{"compound": "Ag2SiTe3", "space_group": "Imm2", "method": "r2SCAN+rVV10", "mass density [g cm⁻³]": 5.79, "energy relative to competing phases [meV atom⁻¹]": 40, "cohesive energy E_c [eV per atom]": 3.16, "total density of states (TDOS) at E_F [per eV per atom]": 0.12}
{"compound": "Sn4GeTe4Se", "space_group": "R3m", "method": "r2SCAN+rVV10", "mass density [g cm⁻³]": 6.29, "energy relative to competing phases [meV atom⁻¹]": 28, "cohesive energy E_c [eV per atom]": 3.32}
{"compound": "Ti5NbC3", "space_group": "C2/m", "method": "r²SCAN", "mass density [g cm⁻³]": 5.10, "energy relative to competing phases [meV atom⁻¹]": 42, "cohesive energy E_c [eV per atom]": 6.56, "total density of states (TDOS) at E_F [per eV per atom]": 0.56}
{"compound": "Ti2C", "space_group": "Fd-3m", "method": "r²SCAN", "mass density [g cm⁻³]": 4.46, "energy relative to competing phases [meV atom⁻¹]": 5, "cohesive energy E_c [eV per atom]": 6.40, "total density of states (TDOS) at E_F [per eV per atom]": 0.38}